{"compound": "initially bare cubic TaN(100), after replacing 7.8 N per nm² by O", "system": "removal of one surface atom as TaO2(g), 0.77 nm² surface cell", "method": "r2SCAN+rVV10", "remark": "not checked against measurements; a rebuilt layer, which a real surface needn't reach; an upper bound; the starting surface has a lower form", "removal energy of the most easily removed site found, with surface species providing any ligands [eV]": 9.90}
{"compound": "RuAl", "space_group": "Pm-3m", "system": "O at an interstitial site (O_i), ground-state configuration, O adjacent to 2 Al and 4 Ru, for H2O reacting to give dissolved O and free H2", "method": "r2SCAN", "remark": "not checked against measurements", "dissolution energy neglecting zero-point vibrations [eV]": 1.50, "heat of solution with zero-point correction [eV]": 1.28}
{"compound": "dissociative ionization of gas-phase AlI2 by electron impact to give AlI⁺ + I + 2e⁻", "method": "CCSD(T)//ωB97X-D3(BJ)", "remark": "not checked against measurements", "thermodynamic threshold energy at 0 K [eV]": 10.31}
{"compound": "glassy InGaZnO4", "system": "O atom (bonded to 2 In and 2 Zn; 3.12 Å from the defect) at interstitial H (charge +1; as a hydroxyl; nearest metals Zn at 2.2 Å, In at 2.5 Å, In at 2.6 Å, Ga at 2.6 Å and In at 2.7 Å)", "method": "r2SCAN", "remark": "such values missed their lab check; a learned potential made the glass", "oxygen-17 quadrupolar coupling C_Q [MHz]": 1.88, "quadrupole asymmetry parameter η": 0.26}
{"compound": "single nickel atom on the (111) face of aluminum", "method": "transition-state theory on PBEsol with r2SCAN+rVV10's prefactor", "remark": "the same calculation in r2SCAN+rVV10 missed its lab check on barriers; only a scale, as the barrier is under 3 kT", "per-path rate constant for hopping in the lowest-barrier direction at 250 °C [s⁻¹]": 3.3e+11, "per-path rate constant for hopping in the lowest-barrier direction at 400 °C [s⁻¹]": 5.4e+11}
{"compound": "ZnO(10-10) (wurtzite, clean surface)", "system": "surface Zn atom (bonded to 3 O, and to N of the adsorbate; 0.2 Å above the adsorbate-free surface's top heavy atom) beside the adsorbed product of the step Hf(NMe2)3* → Hf(NMe2)2* + NMe2* (earlier: Hf(NMe2)4 dissociates at its bond to NMe2), at a coverage of 0.75/nm²", "method": "PBEsol ΔSCF on r2SCAN+rVV10 geometries", "remark": "its lab check passed, but had no case like this; the product may have lower forms", "Zn 2p3/2 core-level shift with respect to the substrate line [eV]": 0.77}
{"compound": "In-Zn-O in the amorphous phase (In:Zn at. ratio 1:2)", "system": "Zn atom (bonded to 4 O; 2.41 Å from the defect) at an O vacancy (charge +2; the missing O was bonded to 1 In and 3 Zn; nearest metals In at 2.3 Å, Zn at 2.4 Å, Zn at 2.5 Å, Zn at 2.7 Å and Zn at 3.3 Å)", "method": "r2SCAN", "remark": "not checked against measurements; a learned potential made the glass; without the cell's charged background, about 0.2 eV higher per unit of positive charge; with the core hole its sign may differ", "Zn 1s XPS binding energy shift (initial-state approximation) referenced to the mean of all Zn sites in the defect-free film [eV]": -0.01, "initial-state zinc 1s core-electron binding energy minus that of the same atom without the defect [eV]": 0.33}
{"compound": "transition-state structure for H diffusing into the Ir(111) slab", "system": "between the most stable absorbed states of H at depths ≤ 2.15 Å and 2.15–4.3 Å, at 1.7 atoms/nm²", "method": "rev-vdW-DF2", "height of the hydrogen atom over the uppermost atoms of the pristine surface [Å]": -2.09, "nearest H–Ir separation [Å]": 1.70, "net Bader charge of H [e]": -0.10}
{"compound": "wurtzite BeO", "space_group": "P6_3mc", "system": "Sb substituting for Be (Sb_Be)", "method": "DD-RSH-CAM", "remark": "a further charge may be stable", "highest stable charge q [e]": 3, "q_min (lowest stable charge state) [e]": -5}
{"compound": "fifth intermediate in the aqueous cleavage of the Si-N bond of SiF3-N(SiH3)2 (a cluster model of silicon nitride) by NH2O⁻", "system": "3 further explicit waters, etchant at 1 mol/L, associative path; at this point: adduct", "method": "B3LYP-D4/C-PCM", "Si–N distance to the leaving group [Å]": 2.092}
{"compound": "CaSi", "space_group": "Cmcm", "system": "0.2 at.% excess Si", "method": "PBEsol + transition-state theory with r2SCAN vibrations", "remark": "the same calculation in r2SCAN missed its lab check on diffusion in compounds; a lower path may exist", "Arrhenius activation energy of the a-axis net-transport diffusion coefficient (not the tracer one) of Ca at 300 °C [eV]": 1.35, "log₁₀ of the a-axis Ca diffusivity for net mass transport (not the tracer diffusivity) in cm²/s at 100 °C": -23.7, "log₁₀ of the a-axis Ca diffusivity for net mass transport (not the tracer diffusivity) in cm²/s at 300 °C": -17.3, "log₁₀ of the a-axis Ca diffusivity for net mass transport (not the tracer diffusivity) in cm²/s at 400 °C": -15.5}
{"compound": "otherwise clean GaAs(001) with the β2(2×4) reconstruction", "system": "reaction CH3* + H* → CH4(g) (recombinative desorption) at a threefold atom at the trench's edge and the dimer atom that it bears (Ga-CH3 and As-H), 2.55 nm² surface cell", "method": "rev-vdW-DF2//r2SCAN+rVV10", "remark": "not checked against measurements; the surface rearranged as it relaxed", "net reaction energy to the desorbed, separated products [eV]": -0.17, "reaction energy ΔE before by-product desorption, products adsorbed [eV]": -0.34, "energy of desorption of the gaseous product [eV]": 0.17}
{"compound": "gas-phase dissociative electron attachment e⁻ + SiF4(PMe3) → SiF3(PMe3) + F⁻", "method": "PBE0-D3(BJ)//ωB97X-D3(BJ)", "remark": "not checked against measurements", "thermodynamic threshold energy at 0 K [eV]": 3.07}
{"compound": "Ni3Sb", "space_group": "Pmmn", "system": "in the setting with a < b", "method": "RPBE", "remark": "not checked against measurements", "areal ballistic conductance for transport normal to the (001) plane [×10¹⁵ S/m²]": 0.802, "areal ballistic conductance for transport normal to the (100) plane [×10¹⁵ S/m²]": 0.928, "areal ballistic conductance for transport normal to the (010) plane [×10¹⁵ S/m²]": 0.686, "areal ballistic conductance for transport normal to the (110) plane [×10¹⁵ S/m²]": 0.867, "areal ballistic conductance for transport normal to the (101) plane [×10¹⁵ S/m²]": 0.905, "areal ballistic conductance for transport normal to the (011) plane [×10¹⁵ S/m²]": 0.738}
{"compound": "aminated (001) surface of monoclinic HfO2, bearing bridging NH2 and OH at 3.8 and 3.8 nm⁻², respectively, after adsorbing 3.8 HF per nm²", "system": "1.05 nm² surface cell", "method": "r2SCAN+rVV10", "remark": "a rebuilt layer, which a real surface needn't reach; the starting surface has a lower form", "broken backbonds per supercell": 4}
{"compound": "amorphous Al2O3 between TiN(001) electrodes with 5.2 more O per nm²", "system": "O atom (bonded to 3 Al at 1.75 to 1.88 Å; 3.6 Å into the amorphous Al2O3 from the electrode's outer plane) in a stack", "method": "r2SCAN ΔSCF", "remark": "atoms' shifts narrowly missed their lab check; one small model of the interface; the stack has a lower, rebuilt form; the oxide's binding energies are probably too high", "Fermi-level-referenced O 1s binding energy (calibrated with one measured line) [eV]": 530.00}
{"compound": "hexagonal La2O3", "system": "H at an interstitial site adjacent to an O self-interstitial (H_i–O_i), charge 0, spin 1/2, about Cs symmetry, nucleus: H with 1 O at 1.00 Å and 3 La at 2.70 to 2.81 Å, part of the defect, 3.08 Å from the atom with the most spin", "method": "PBEsol on HSE06 geometries", "remark": "this charge is never the stable one", "A_iso(¹H) [MHz]": -5.27, "electron–nuclear dipolar coupling A_dip of ¹H (A∥ = A_iso + 2A_dip) [MHz]": 13.4, "spin density integrated over the atom's Voronoi cell [electrons]": 0.016}
{"compound": "ZrSi2", "space_group": "Cmcm", "system": "H at a vacancy trap on the Zr sublattice", "method": "r2SCAN+rVV10 on rescaled r2SCAN geometries", "remark": "not checked against measurements; it has a very soft mode at the vacancy, so its vibrations are rough", "base-10 logarithm of the number of vacancies per host atom needed to bind half of the hydrogen atoms at 100 °C": -7.2, "base-10 logarithm of the number of vacancies per host atom needed to bind half of the hydrogen atoms at 400 °C": -4.2, "base-10 logarithm of the number of vacancies per host atom needed to bind half of the hydrogen atoms at 800 °C": -2.8}
{"compound": "wurtzite AlN, 180° domain wall, (11-20) wall plane", "system": "(11-20) armchair IDB, ε_xx = ε_yy = -2% with z ∥ c", "method": "r2SCAN", "remark": "not checked against measurements", "domain wall energy [mJ/m²]": 313.4, "areal energy barrier for rigid domain-wall motion by one step [mJ/m²]": 373.5, "change in polarization across the domain wall [μC cm⁻²]": 288.5}
{"compound": "Mo", "space_group": "Im-3m", "system": "W on Mo's site at the ⟨100⟩ edge dislocation, Burgers vector ⟨100⟩, line along ⟨011⟩, glide plane (011), one defect per 8.9 Å of line", "method": "RPBE on PBEsol geometries", "remark": "the same calculation in r2SCAN missed its lab check in other metals; only the best place tried, as it's hardly bound or is repelled", "defect–dislocation binding energy, positive for attraction [eV]": -0.01}
{"compound": "transfer of SiCl2 from adsorbed cyclo[C(CH3)(SiCl2)CHCHCHCH] to the Si-terminated (011) face of PtSi (axis order b < a < c) to leave an adsorbed MeCp ligand", "method": "optB88-vdW//rev-vdW-DF2", "remark": "not checked against measurements", "reaction energy with each species adsorbed separately [eV]": 0.50}
{"compound": "β-Si3N4", "system": "C substituting for Si adjacent to H at an interstitial site (C_Si–H_i), q = -3, point group C1", "method": "r2SCAN", "remark": "further local modes may be missing", "carbon–hydrogen bond distance in the defect center [Å]": 1.069, "net integrated spin magnetization [Bohr magnetons]": 0}
{"compound": "h-BN", "system": "H at an interstitial site (H_i)", "method": "DD-RSH-CAM", "remark": "this method missed its lab check", "highest stable charge q [e]": 1, "q_min (lowest stable charge state) [e]": -1}
{"compound": "third intermediate in the aqueous cleavage of the Si-N bond of Si(NH2)3-NHCH3 (a cluster model of SiCN) by H3PO4", "system": "3 further explicit waters, etchant at 1 mol/L, associative path; at this point: adduct", "method": "B3LYP-D4/C-PCM", "Si–N distance to the leaving group [Å]": 1.969}
{"compound": "uncovered (100) face of Si0.5Ge0.5, reconstructed into asymmetric dimers with primitive (2×2) periodicity", "system": "surface Si atom (bonded to 2 Si and Ge; 0.9 Å below the surface's top heavy atom)", "method": "HSE06 ΔSCF on r2SCAN+rVV10 geometries", "remark": "one random arrangement of the alloy; less sure, as electrons probably drifted into a level that the hole pulls down", "E_B(Si 2p3/2) (E_vac = 0, calibrated to one experimental line) [eV]": 104.46, "Si 2p3/2 core-level shift with respect to the substrate line [eV]": 0.23}
{"compound": "breaking of the Sn-O bond in a cluster model of SnO2, Sn(OH)3-OSn(OH)3, on reaction with OH⁻ in the aqueous phase", "system": "hydrolysis reaction, 4 additional explicit waters, etchant concentration 1 mol/L", "method": "LC-ωPBE-D3(BJ)/SMD//B3LYP-D4", "remark": "this method missed its lab check; the metal has fewer neighbors than in many solids, so may react far more easily than its film; the metal may hold too few waters; ωB97M-V's barriers on metals are below measured ones; forms with a further bridge, which can be much lower, were left out", "overall free-energy barrier ΔG‡ (25 °C, largest climb from the reactants or any earlier minimum) [kJ mol⁻¹]": 43.8, "log10 of the Eyring rate constant per bond (s⁻¹) at 25 °C and 1 M etchant": 5.1}
{"compound": "amorphous SiO2 with 4.1 OH/nm²", "system": "pinacolborane adsorbed, 1.45 nm² supercell", "method": "ωB97M-V//r2SCAN+rVV10", "remark": "not checked against measurements; one patch of a glass that a learned potential made; the slab has a lower form", "non-dissociative adsorption energy (negative if bound) [eV]": -1.03}
{"compound": "Al(C2H5)2Cl adsorbate on Al3Ti(110), Al-terminated", "method": "rev-vdW-DF2", "remark": "this method missed its lab check; some starts fell apart, so it may be short-lived", "surface binding energy of the adsorbate, E_b (negative if bound) [eV]": -1.27, "formation energy w.r.t. Al(s) + CH4(g) + HCl(g) + H2(g) [eV]": 0.46}
{"compound": "gaseous Ta(NEt)F3", "system": "name: (ethylimido)trifluorotantalum", "method": "ωB97X-D3(BJ)", "zero-point energy E_ZP [eV]": 2.122}
{"compound": "YHg", "space_group": "Pm-3m", "system": "r2SCAN structure", "method": "PBEsol", "areal ballistic conductance for transport normal to the (001) plane [×10¹⁵ S/m²]": 0.556, "areal ballistic conductance for transport normal to the (110) plane [×10¹⁵ S/m²]": 0.622, "areal ballistic conductance for transport normal to the (111) plane [×10¹⁵ S/m²]": 0.634}
{"compound": "pristine W(110)", "system": "reaction HfCpCl3 → Hf(C5H5)Cl2* + Cl* (HfCpCl3 = trichloro(cyclopentadienyl)hafnium) at a full inhibitor layer of acetylacetone (enol) (bound by Hacac → C5H7O2* + ½ H2; 2.7 per nm²), 1.48 nm² supercell", "method": "rev-vdW-DF2//r2SCAN+rVV10", "remark": "not checked against measurements; from a constrained structure, not a true saddle", "apparent barrier (transition state vs. separated reactants) [eV]": 1.23, "activation energy E_a referenced to the adsorbed state [eV]": 1.71}
{"compound": "2H-MoS2", "system": "N substituting for S adjacent to P substituting for S (N_S–P_S), 2H polytype, at the measured lattice, charge 0, atom: P with 1 N at 2.02 Å and 3 Mo at 2.42 Å, part of the defect", "method": "HSE06 ΔSCF on r2SCAN geometries", "remark": "such values missed their lab check, which had only other elements", "P 2p BE shift referenced to the phosphorus-on-sulfur defect with charge -1 [eV]": 1.79}